Relaxed structures from a DFT study of O on As's site at the Al core of the 90° Shockley partial in AlAs (F-43m)

They can include metastable forms and reference structures, such as a clean host or a free molecule. Learned potentials proposed many of the starting structures, and made any amorphous part.

The defect in the dipole's cell (Al288As287O, charge +2, net moment 1 μB), relaxed in r2SCAN:
576
Lattice="19.6482 -19.728 0.0167 22.0094 19.728 -0.0284 0 0 16.0645" pbc="T T T"
Al 22.749 -16.022 0.016
As 22.64 -13.561 0.008
Al 18.011 -12.738 0.009
Al 24.931 -12.707 0.006
As 10.982 -10.287 0.02
Al 20.302 -9.452 0.004
As 20.334 -6.985 0.002
As 27.226 -7.004 0.002
Al 22.657 -6.161 0.002
Al 29.536 -6.218 0.021
Al 8.599 -6.144 0.004
As 29.598 -3.75 0.017
As 8.506 -3.682 0.006
Al 3.82 -2.862 0.011
Al 18.193 -2.834 0.033
Al 1.118 0.421 0.014
Al 20.796 0.442 0.028
As 35.479 2.829 0.008
As 21.179 2.882 -0.001
As 14.448 2.994 0.002
Al 23.516 3.716 -0.005
Al 37.808 3.701 -0.015
Al 16.704 3.818 -0.008
As 30.645 6.105 0.038
As 16.762 6.244 0.001
As 23.63 6.174 -0.001
Al 19.063 7.028 -0.003
Al 25.961 6.985 0.004
Al 32.985 6.951 0.002
As 12.158 9.432 -0.013
As 25.995 9.45 -0.001
As 19.072 9.474 0.005
Al 14.458 10.233 0.026
Al 21.374 10.296 -0.005
Al 28.321 10.269 0.009
As 28.292 12.738 -0.009
As 21.328 12.753 -0.008
Al 16.721 13.492 -0.004
Al 23.635 13.573 -0.012
As 23.519 16.032 -0.024
Al 18.887 16.834 -0.023
As 3.461 -0.414 0.075
As 18.414 -0.379 0.096
Al 8.012 0.411 0.052
Al 30.629 3.624 0.098
As 14.429 12.676 0.073
Al 31.916 -3.02 0.23
Al 14.273 0.611 0.605
As 32.471 -0.611 0.743
Al 11.795 0.571 1.428
As 34.775 -0.615 1.748
As 12.096 -3.708 1.852
As 28.831 -0.477 1.94
Al 24.343 0.431 1.934
As 11.033 2.901 1.915
As 16.989 -16.844 2.014
Al 19.304 -16.014 2.019
As 19.18 -13.556 2.016
As 26.079 -13.538 1.997
Al 14.479 -12.78 2.019
Al 21.492 -12.737 2.015
As 14.474 -10.295 2.012
As 21.452 -10.275 2.011
As 28.34 -10.279 1.998
Al 9.806 -9.451 2.033
Al 16.809 -9.465 2.015
Al 23.76 -9.451 2.011
Al 30.653 -9.521 2.009
As 30.641 -7.089 2.016
As 9.788 -6.964 2.021
As 16.851 -6.984 2.016
As 23.784 -6.992 2.008
Al 12.129 -6.194 1.953
Al 19.194 -6.169 2.013
Al 26.095 -6.188 2.006
As 5.04 -3.672 2.026
As 19.324 -3.703 2.015
As 26.184 -3.725 2
Al 14.495 -3.349 1.976
Al 35.147 -3.046 2.018
Al 21.667 -2.86 2.003
Al 28.493 -2.938 2.016
As 21.98 -0.408 1.984
Al 39.335 0.433 1.971
As 4.252 2.87 2.002
As 17.763 2.936 2.006
As 24.681 2.876 1.992
Al 34.198 3.575 2.02
Al 6.519 3.74 1.974
Al 20.077 3.734 2.007
Al 27.051 3.674 2.002
Al 13.268 3.841 1.956
As 27.13 6.141 2.008
As 34.148 6.071 2.002
As 20.179 6.186 2.009
As 13.309 6.262 2
Al 29.476 6.942 2.05
Al 8.722 7.01 1.958
Al 15.615 7.022 2.012
Al 22.491 7.012 2.008
As 29.495 9.425 2.021
As 15.617 9.458 2.032
As 22.524 9.472 2.007
Al 17.915 10.272 2.014
Al 24.841 10.293 2.007
As 17.871 12.722 2.016
As 24.813 12.758 2
Al 20.162 13.558 2.001
Al 27.132 13.591 2.004
As 20.044 16.016 1.987
Al 22.333 16.856 1.984
As 22.012 19.311 1.991
Al 32.931 -6.303 2.124
Al 7.36 -2.798 2.051
O 15.401 0.259 2.127
Al 4.671 0.427 2.055
Al 17.216 0.544 2.058
As 7.064 -0.35 2.169
As 31.76 2.776 2.154
As 32.885 -3.867 2.268
Al 31.065 0.408 2.474
As 12.014 -0.468 3.67
Al 14.345 0.443 3.687
As 38.123 -0.42 3.92
Al 27.682 0.412 3.897
Al 35.741 0.415 3.886
As 14.364 2.894 3.937
Al 9.902 3.781 3.927
As 20.462 -16.849 4.026
Al 22.764 -16.023 4.029
As 15.682 -13.572 4.023
As 22.639 -13.567 4.023
Al 18.008 -12.743 4.022
Al 24.937 -12.745 4.015
As 10.984 -10.295 4.035
As 17.979 -10.277 4.02
As 24.887 -10.293 4.017
Al 20.303 -9.458 4.019
Al 27.19 -9.498 4.009
Al 13.312 -9.439 4.016
As 27.181 -7.058 4.016
As 20.337 -6.993 4.017
As 13.324 -6.943 3.995
Al 29.497 -6.343 4.024
Al 15.679 -6.154 4.014
Al 22.657 -6.164 4.014
Al 8.676 -6.029 4.039
As 29.482 -3.923 4.008
As 36.284 -3.766 4.048
As 22.773 -3.703 4.011
As 15.768 -3.63 4.018
As 8.718 -3.503 4.033
Al 3.807 -2.868 4.025
Al 25.095 -2.881 4.005
Al 11.19 -2.794 3.956
Al 18.177 -2.829 3.989
As 3.491 -0.413 4.031
As 18.428 -0.374 3.995
As 25.373 -0.424 3.973
Al 1.155 0.427 4.005
Al 20.831 0.443 3.982
As 28.204 2.833 4.032
As 21.191 2.885 4.01
As 35.457 2.857 4.008
As 7.617 2.976 3.999
Al 23.53 3.714 4.002
Al 37.803 3.694 3.987
Al 16.645 3.759 4.005
As 9.874 6.223 3.955
As 16.732 6.199 4.024
As 23.643 6.177 4.01
Al 32.987 6.941 4.019
Al 12.162 7.029 4.005
Al 19.04 7.003 4.017
Al 25.974 6.999 4.014
As 12.153 9.461 4.018
As 19.061 9.453 4.019
As 26.019 9.473 4.012
Al 14.466 10.222 4.048
Al 21.364 10.285 4.015
Al 28.349 10.311 4.022
As 21.322 12.742 4.009
As 28.356 12.802 4.009
Al 16.722 13.507 4.033
Al 23.628 13.567 4.005
As 23.511 16.025 3.993
Al 18.884 16.855 3.986
As 30.642 6.099 4.082
As 14.447 12.654 4.092
Al 8.146 0.577 4.235
Al 30.617 3.618 4.151
Al 31.692 -3.044 4.27
As 31.17 -0.625 4.804
Al 10.521 0.58 5.326
As 28.856 -0.624 5.778
As 34.802 -0.481 5.925
Al 39.313 0.422 5.937
As 11.002 2.927 5.92
Al 13.271 3.732 5.948
As 16.971 -16.852 6.025
Al 19.293 -16.024 6.031
As 19.171 -13.563 6.033
As 26.08 -13.533 6.035
Al 14.516 -12.737 6.032
Al 21.486 -12.744 6.031
As 14.491 -10.264 6.021
As 21.443 -10.283 6.03
As 28.343 -10.282 6.018
Al 23.752 -9.461 6.022
Al 30.65 -9.502 6.046
Al 9.824 -9.424 6.043
Al 16.82 -9.44 6.022
As 16.855 -6.964 6.017
As 23.768 -7.005 6.026
As 9.836 -6.927 6.038
Al 26.079 -6.217 6.025
Al 12.18 -6.099 6.028
Al 19.194 -6.149 6.015
As 26.145 -3.764 6.023
As 5.024 -3.695 6.024
As 19.302 -3.682 6.001
As 12.247 -3.606 6.03
Al 28.456 -3.045 6.006
Al 21.653 -2.855 6.011
Al 35.122 -2.944 6.037
Al 7.337 -2.815 6.029
As 21.958 -0.403 5.992
As 15.027 -0.34 5.998
Al 24.305 0.442 5.988
As 4.251 2.878 6.025
As 17.742 2.882 6.013
As 24.664 2.886 6.016
Al 6.524 3.748 6.021
Al 20.062 3.714 6.018
Al 27.023 3.701 6.016
As 13.305 6.179 5.992
As 20.174 6.171 6.023
As 27.126 6.164 6.027
As 34.197 6.153 6.026
Al 8.728 7.002 5.975
Al 15.598 6.999 6.033
Al 22.489 7 6.019
As 22.521 9.46 6.021
As 29.506 9.456 6.036
Al 17.912 10.252 6.029
Al 24.838 10.283 6.02
As 17.879 12.7 6.029
As 24.806 12.746 6.012
Al 20.163 13.561 6.015
Al 27.124 13.574 6.012
As 20.045 16.024 5.997
Al 22.336 16.862 5.999
As 22.024 19.321 5.975
As 30.638 -7.065 6.055
Al 32.939 -6.294 6.112
Al 14.629 -2.788 6.059
As 6.862 -0.397 6.105
Al 4.552 0.423 6.068
Al 17.402 0.435 6.074
Al 34.277 3.689 6.051
Al 29.47 6.975 6.065
As 15.61 9.438 6.055
As 32.902 -3.855 6.197
As 31.942 2.831 6.173
Al 32.587 0.452 6.487
As 10.393 -0.394 7.687
As 25.517 -0.415 7.942
Al 27.913 0.419 7.91
Al 35.963 0.396 7.886
Al 9.902 3.77 7.934
As 20.455 -16.85 8.04
Al 22.755 -16.02 8.043
As 15.685 -13.562 8.043
As 22.642 -13.559 8.04
Al 18.01 -12.731 8.041
Al 24.932 -12.704 8.029
As 17.974 -10.26 8.037
As 24.9 -10.253 8.032
Al 27.21 -9.459 8.025
Al 13.321 -9.448 8.034
Al 20.299 -9.443 8.035
As 13.363 -6.97 8.011
As 20.326 -6.975 8.031
As 27.224 -7.003 8.036
Al 22.65 -6.155 8.031
Al 8.615 -6.13 8.049
Al 15.701 -6.143 8.031
As 36.277 -3.791 8.025
As 8.537 -3.664 8.047
As 15.831 -3.674 8.016
As 22.767 -3.688 8.024
Al 3.826 -2.861 8.042
Al 18.196 -2.861 8.031
Al 25.096 -2.863 8.021
Al 10.861 -2.816 7.955
As 18.561 -0.42 8.036
As 38.271 -0.431 7.975
Al 1.131 0.422 8.04
Al 20.884 0.436 8.017
As 35.48 2.83 8.042
As 7.656 2.884 8.019
As 21.191 2.883 8.026
As 28.233 2.856 8.003
As 14.375 3.03 8.01
Al 23.524 3.721 8.025
Al 37.808 3.704 8.018
Al 16.692 3.764 8.026
As 9.871 6.207 7.981
As 16.747 6.202 8.038
As 23.635 6.178 8.031
Al 12.174 6.981 8.006
Al 19.05 7.01 8.033
Al 25.966 6.991 8.037
Al 32.987 6.959 8.036
As 12.161 9.418 8.022
As 19.066 9.46 8.039
As 26.001 9.456 8.033
Al 21.369 10.289 8.029
Al 28.328 10.278 8.044
As 21.327 12.749 8.024
As 28.305 12.748 8.027
Al 16.72 13.49 8.03
Al 23.635 13.573 8.021
As 23.524 16.033 8.008
Al 18.886 16.833 8.009
As 10.986 -10.278 8.055
Al 29.534 -6.219 8.057
As 29.595 -3.75 8.053
As 3.482 -0.41 8.094
Al 8.026 0.43 8.082
Al 14.096 0.636 8.12
Al 30.63 3.627 8.13
As 30.648 6.11 8.07
Al 14.458 10.229 8.064
As 14.428 12.673 8.108
Al 31.913 -3.019 8.264
As 32.467 -0.611 8.777
Al 11.569 0.626 9.561
As 34.772 -0.615 9.781
As 12.251 -3.609 9.903
As 16.992 -16.843 10.044
Al 19.306 -16.011 10.049
As 19.18 -13.551 10.046
As 26.076 -13.525 10.025
Al 21.492 -12.731 10.046
As 14.475 -10.288 10.046
As 21.448 -10.268 10.043
As 28.341 -10.28 10.028
Al 30.656 -9.53 10.043
Al 16.807 -9.445 10.047
Al 23.757 -9.446 10.042
As 30.642 -7.095 10.048
As 16.845 -6.967 10.05
As 23.777 -6.985 10.04
Al 19.186 -6.155 10.046
Al 26.089 -6.185 10.039
Al 12.181 -6.096 9.989
As 26.175 -3.72 10.033
Al 35.145 -3.046 10.05
Al 21.656 -2.856 10.036
Al 28.485 -2.934 10.048
Al 14.669 -2.832 10.012
As 28.819 -0.474 9.975
As 21.999 -0.406 10.021
Al 17.488 0.436 10.044
Al 24.353 0.431 9.969
Al 39.338 0.433 9.999
As 4.248 2.871 10.032
As 17.757 2.883 10.038
As 24.687 2.879 10.024
As 10.982 2.959 9.966
Al 20.07 3.717 10.037
Al 27.056 3.68 10.034
Al 6.506 3.76 10.005
Al 13.254 3.803 10.036
As 27.138 6.148 10.04
As 34.149 6.075 10.034
As 13.305 6.23 10.04
As 20.176 6.172 10.04
Al 8.722 7.011 9.988
Al 22.488 7.007 10.039
As 22.523 9.467 10.039
Al 17.91 10.263 10.047
Al 24.841 10.293 10.039
As 17.869 12.714 10.047
As 24.814 12.758 10.032
Al 20.16 13.554 10.033
Al 27.135 13.594 10.036
As 20.044 16.013 10.018
Al 22.333 16.854 10.013
As 22.016 19.311 10.014
Al 14.48 -12.773 10.052
Al 9.823 -9.417 10.066
As 9.835 -6.922 10.054
As 5.043 -3.668 10.058
As 19.312 -3.691 10.051
Al 7.366 -2.795 10.086
As 15.164 -0.403 10.082
Al 4.68 0.428 10.082
Al 34.198 3.578 10.052
Al 15.612 6.999 10.05
Al 29.483 6.955 10.082
As 15.614 9.439 10.065
As 29.511 9.441 10.053
Al 32.929 -6.303 10.157
As 7.081 -0.341 10.2
As 31.759 2.778 10.186
As 32.884 -3.868 10.3
Al 31.058 0.41 10.506
As 11.847 -0.432 11.783
As 38.126 -0.42 11.948
Al 27.673 0.414 11.936
Al 35.743 0.416 11.917
Al 24.935 -12.741 12.05
As 24.885 -10.29 12.047
Al 27.189 -9.498 12.041
Al 13.313 -9.423 12.045
As 27.18 -7.058 12.046
As 13.333 -6.929 12.026
As 29.48 -3.922 12.037
Al 25.085 -2.877 12.041
Al 11.178 -2.808 11.963
As 25.36 -0.419 12.023
Al 1.152 0.426 12.031
Al 20.88 0.434 12.049
As 14.35 2.872 12.02
As 21.198 2.881 12.041
As 35.459 2.857 12.039
As 7.58 3.006 12.038
Al 23.532 3.715 12.034
Al 37.805 3.696 12.017
Al 9.866 3.801 12.014
As 9.867 6.237 11.994
As 23.646 6.177 12.041
Al 32.988 6.947 12.05
Al 19.033 6.988 12.048
Al 25.976 7 12.045
As 19.057 9.441 12.05
As 26.02 9.473 12.043
Al 21.359 10.278 12.046
As 21.319 12.737 12.04
As 28.357 12.801 12.039
Al 23.625 13.564 12.036
As 23.506 16.022 12.023
Al 18.884 16.854 12.016
As 20.46 -16.849 12.056
Al 22.761 -16.022 12.062
As 15.684 -13.571 12.053
As 22.638 -13.566 12.053
Al 18.009 -12.738 12.054
As 10.988 -10.288 12.065
As 17.977 -10.269 12.051
Al 20.3 -9.448 12.053
As 20.329 -6.981 12.055
Al 29.495 -6.342 12.053
Al 22.65 -6.158 12.05
Al 15.68 -6.118 12.052
Al 8.677 -6.028 12.064
As 36.284 -3.767 12.078
As 22.761 -3.695 12.051
As 15.779 -3.638 12.069
As 8.708 -3.508 12.07
Al 3.8 -2.869 12.054
Al 18.166 -2.844 12.053
As 3.487 -0.413 12.053
As 18.521 -0.399 12.094
As 28.202 2.835 12.066
Al 16.645 3.711 12.05
As 30.644 6.103 12.113
As 16.728 6.163 12.055
Al 12.167 7.01 12.052
As 12.156 9.446 12.052
Al 14.465 10.218 12.078
Al 28.35 10.312 12.052
As 14.447 12.651 12.122
Al 16.722 13.505 12.063
Al 14.106 0.424 12.171
Al 30.616 3.621 12.183
Al 31.69 -3.043 12.3
Al 8.068 0.61 12.312
As 31.169 -0.625 12.835
Al 10.386 0.616 13.435
As 28.855 -0.624 13.811
As 14.492 -10.266 14.048
As 16.856 -6.966 14.048
Al 12.176 -6.095 14.049
Al 28.456 -3.046 14.037
As 34.805 -0.48 13.956
Al 24.294 0.442 14.049
Al 39.314 0.422 13.967
As 11.002 2.941 13.976
Al 13.289 3.715 14.039
Al 20.063 3.71 14.048
As 13.305 6.167 14.047
Al 8.723 7.005 14.021
Al 22.488 6.997 14.049
Al 24.836 10.279 14.05
As 24.8 12.741 14.043
Al 20.162 13.561 14.046
Al 27.117 13.568 14.039
As 20.043 16.023 14.028
Al 22.334 16.861 14.03
As 22.024 19.321 14.004
As 16.97 -16.853 14.056
Al 19.292 -16.024 14.062
As 19.172 -13.563 14.063
As 26.073 -13.526 14.073
Al 14.516 -12.738 14.061
Al 21.486 -12.745 14.063
As 21.444 -10.283 14.06
As 28.342 -10.279 14.052
Al 23.752 -9.462 14.056
Al 30.649 -9.5 14.073
Al 9.823 -9.426 14.072
Al 16.821 -9.442 14.059
As 30.638 -7.063 14.082
As 23.768 -7.006 14.057
As 9.834 -6.93 14.067
Al 32.939 -6.294 14.14
Al 26.08 -6.218 14.057
Al 19.192 -6.145 14.064
As 26.145 -3.765 14.054
As 5.006 -3.704 14.054
As 19.296 -3.676 14.071
As 12.241 -3.602 14.05
Al 21.648 -2.853 14.061
Al 35.123 -2.944 14.068
Al 7.311 -2.818 14.056
Al 14.625 -2.774 14.085
As 21.942 -0.4 14.087
Al 4.515 0.417 14.108
Al 17.368 0.429 14.108
As 4.237 2.875 14.062
As 17.75 2.875 14.06
As 24.661 2.885 14.052
Al 27.02 3.699 14.051
Al 34.278 3.688 14.082
Al 6.505 3.756 14.073
As 20.175 6.168 14.053
As 27.125 6.162 14.06
As 34.198 6.152 14.056
Al 15.597 6.996 14.059
Al 29.469 6.973 14.097
As 15.61 9.436 14.082
As 22.519 9.458 14.052
As 29.504 9.453 14.067
Al 17.911 10.251 14.058
As 17.878 12.699 14.059
As 32.903 -3.855 14.227
As 6.803 -0.411 14.161
As 31.942 2.831 14.204
As 15.001 -0.341 14.353
Al 32.588 0.451 14.517
As 10.35 -0.381 15.749
Al 10.8 -2.796 15.913
Al 27.917 0.417 15.945
Al 35.965 0.395 15.917
As 13.352 -6.987 16.037
As 25.523 -0.418 15.984
As 38.274 -0.43 16.007
As 7.659 2.875 16.049
As 28.232 2.854 16.036
Al 9.91 3.761 15.998
As 9.869 6.203 16.022
Al 12.166 6.998 16.04
As 20.449 -16.851 16.074
As 15.685 -13.564 16.074
As 17.977 -10.269 16.069
As 24.9 -10.256 16.066
Al 13.319 -9.465 16.06
Al 27.21 -9.458 16.059
Al 15.698 -6.182 16.063
As 36.278 -3.789 16.056
As 15.816 -3.676 16.056
As 22.777 -3.695 16.061
Al 25.103 -2.867 16.055
